First-principles data

Au3P3H4 (space group C2/c); r2SCAN meta-GGA; calculated smallest direct gap 2.74 eV
Na3LuSb2 (space group Ibam); HSE06 hybrid DFT; calculated smallest direct gap 1.44 eV
K$_{5}$Te$_{3}$ (space group I4/mcm, no. 140); DFT (PBE); calculated smallest direct gap 0.86 eV
Ba$_{2}$FeH$_{6}$ (space group Fm$\bar{3}$m, no. 225); HSE06 hybrid DFT; calculated smallest direct gap 3.48 eV